DFT results

We ran r2SCAN+rVV10 on an M-phase (P21/c) Hf0.5Zr0.5O2 (001) film with 8 layers of metal ions and vacuum on both sides (Hf and Zr in alternate planes, in-plane lattice relaxed, with areas as cut, bare) (remark: not checked against measurements) and found that its mean bond length of O bound to 2 cations (at the face with the higher vacuum level) is 2.01 Å, its mean Bader charge of O bound to 2 cations (at the face with the higher vacuum level) is -1.26 e, its mean bond length of O bound to 3 cations (at the face with the higher vacuum level) is 2.07 Å, its mean Bader charge of O bound to 3 cations (at the face with the higher vacuum level) is -1.30 e, its mean bond length of O bound to 4 cations (at the face with the higher vacuum level) is 2.22 Å and its mean Bader charge of O bound to 4 cations (at the face with the higher vacuum level) is -1.38 e. We ran r2SCAN+rVV10 on an unsupported 3-cation-layer (001) slab cleaved from ferroelectric o-HfO2 (Pca21) (polar axis c, 1×2 cell, with 1 × (O²⁻ added on the positive face and O²⁻ taken off on the negative face) per 52 Å² cell) (remark: not checked against measurements; it may have no barrier to the lower form; only metastable) and found that its mean bond length of O bound to 2 cations (at the polarization's positive face) is 1.97 Å, its mean Bader charge of O bound to 2 cations (at the polarization's positive face) is -1.23 e, its mean bond length of O bound to 4 cations (at the polarization's positive face) is 2.21 Å and its mean Bader charge of O bound to 4 cations (at the polarization's positive face) is -1.34 e. When an unsupported 6-cation-layer (010) slab cleaved from ferroelectric o-ZrO2 (Pca21) (polar axis c, at -1.5% biaxial strain, bare) is calculated with r2SCAN+rVV10 (remark: not checked against measurements), the mean bond length of O bound to 2 cations (at the surface) is 1.99 Å, the mean Bader charge of O bound to 2 cations (at the surface) is -1.24 e, the mean bond length of O bound to 4 cations (at the surface) is 2.21 Å and the mean Bader charge of O bound to 4 cations (at the surface) is -1.37 e.